Calculated properties

ZrPbN$_2$ [I$\bar{4}$2d, #122] was studied in PET-MAD-S 1.6 (machine-learned potential), where its ΔE$_f$ equals -0.68 eV per atom.

Within rSCAN, Sn2NbSe3Te3 [P3m1] (remark: doubtful: it includes the strain energy of another functional's geometry) is found to have a ΔE$_f$ of -0.36 eV per atom.

InVTiC [P6$_3$mc, #186] was studied in r2SCAN, where its ΔE$_f$ equals -0.64 eV per atom.

Within HSE06, NbScSr$_2$O$_6$ [Fm$\bar{3}$m, #225] is found to have a ΔE$_f$ of -3.28 eV per atom.

Within r²SCAN+rVV10, TaTiO$_4$ [P2/c, #13] (remark: doubtful: it includes the strain energy of another functional's geometry) is found to have a ΔE$_f$ of -3.21 eV per atom.

When V2CaO6 (C2/m) is measured, the formation enthalpy is -2329.3 kJ/mol (single crystal, 298 K). V$_2$CaO$_6$ [P$\bar{3}$1m, #162] was studied in PBEsol, where its ΔE$_f$ equals -2.60 eV per atom.

GaLiS$_2$ [I$\bar{4}$2d, #122] was studied in LDA, where its ΔE$_f$ equals -1.11 eV per atom.

Fe$_6$ReGe$_6$ [P6/mmm, #191] was studied in PET-OMat-S (machine-learned potential), where its ΔE$_f$ equals 0.00 eV per atom.

SrCuGa [P63/mmc] was studied in PET-OMAD-S (machine-learned potential), where its ΔE$_f$ equals -0.26 eV per atom.

Cu$_3$V [Pmmn, #59] was studied in rev-vdW-DF2 (remark: doubtful: it includes the strain energy of another functional's geometry), where its ΔE$_f$ equals 0.16 eV per atom.

Sr3Bi2O4Te2 [R-3m] was studied in rVV10, where its ΔE$_f$ equals -1.77 eV per atom.

Within LDA, ordered Sn$_2$CTe$_{0.5}$Se$_{0.5}$ [P$\bar{6}$m2, #187] is found to have a ΔE$_f$ of 0.74 eV per atom.